Compound; Space group; Case; Method; Remark; Result
Cu1 Mo1 Ti2; Fm-3m, cubic; -; DFT (PBEsol); without LO-TO splitting; highest optical phonon frequency at Γ 257 cm-1
ordered GaP0.8Sb0.2; Imm2, orthorhombic; +1% biaxial strain parallel to (100); r2SCAN meta-GGA; -; "ΔE vs. the undeformed cell 2.409 meV atom⁻¹; average in-plane stress (tensile positive) 1.741 GPa"
Cd3 Mg1 Se6 Zn2; P3m1, trigonal; -; DFT (PBEsol); -; ΔHf -0.69 eV per atom
Ag1 Fr2 I6 Mo1; Fm-3m, cubic; -; mBJ; -; largest atomic spin magnetic moment 2.556 Bohr magnetons
Cu2 Y3; Cmmm, orthorhombic; -; DFT (PBEsol); -; "electronic density of states near the Fermi level (within about 0.2 eV) 1.008 states/eV per atom; Voigt–Reuss–Hill shear modulus 22.57 GPa; Hill-averaged Young's modulus 60.02 GPa; intraband plasma frequency ωp (isotropic average) 2.782 eV; direction-averaged resistivity scaling figure of merit (ρ0λ) 19.69 10⁻¹⁶ Ω m²; νH 0.330"
ordered Nb0.25Ta0.75; P42/mmc, tetragonal; -; DFT (PBEsol); -; incompressibility 198 GPa
Pb5STe4; R3m; -; DFT (PBEsol); -; ΔHf -0.18 eV per atom
orthorhombic WB; -; -; optB88-vdW; -; lowest q = 0 optical phonon frequency ν_opt (minus sign if imaginary) 139.9 cm-1
BaCaP2As2; P-1; -; DFT (PBEsol); -; avg. distance from Ca to its 12 NNs 3.331 Å
B4 Ca1 Y1; P6/mmm, hexagonal; -; revTPSS; -; ΔHf -0.39 eV per atom
Bi1 Sb3 Se6; Pmn21, orthorhombic; -; r2SCAN+D3(BJ); -; avg. distance from Bi to its 3 NNs 2.777 Å
RuNiIr; I4mm; on the lattice of RuNiCu; r2SCAN+rVV10; -; "bulk resistivity × MFP, basal plane 4.000 10⁻¹⁶ Ω m²; ρλ product along [001] 5.308 10⁻¹⁶ Ω m²"
Li3RhO4; Cmmm; -; revPBE0; -; computed band gap 2.99 eV
Pb1 Si1; Iba2, orthorhombic; -; HSE12s; -; computed band gap 0.00 eV
Ag1 Au1 Te1 Y2; P-6m2, hexagonal; 3 GPa; r2SCAN meta-GGA; -; V/N 25.5 Å^3/atom
Ca2 N2 Sr1; P-3m1, trigonal; -; GLLB-SC; -; directionally averaged hole effective mass (harmonic mean) 1.886 m0